crystal	symmetry	case	method	remark	ballistic conductance per unit width [G₀/nm]	G_ballistic/A [×10¹⁵ S/m²]	specific ballistic conductance (G/A) divided by its bulk value	relative conductivity σ/σ_bulk (constant-τ approximation, same τ for both)	relative contribution of the majority spin channel to the total ballistic conductance [%]	ballistic conductance normalized to the clean-film value in the same crystallographic direction
MoP	P-6m2	unsupported (11-20) film with a thickness of 1.13 nm, made, 7-atomic-layer slab, ordered F adsorption on the top side at a coverage of 5.6 × 10¹⁴ atoms/cm², conduction along [0001] at 300 K	r2SCAN meta-GGA	not checked against measurements; magnetic here, unlike the bulk, perhaps spuriously; functionals differ widely on its moments	7.41	0.507	0.690	0.451	55	1.10